* GaN, Be$_{i}$–B$_{Ga}$ center, charge +1, spin 1/2, about Cs symmetry, nucleus: Ga with 4 N at 1.93 to 2.08 Å, 2.5 Å from the atom with the most spin, mean of 2 alike: HSE06 hybrid DFT (remark: this charge is never the stable one; the isotropic part lacks core polarization) principal ⁶⁹Ga hyperfine value (smallest in size) -46.5 MHz, principal ⁶⁹Ga hyperfine value (middle in size) -76.1 MHz, principal ⁶⁹Ga hyperfine value (largest in size) -76.7 MHz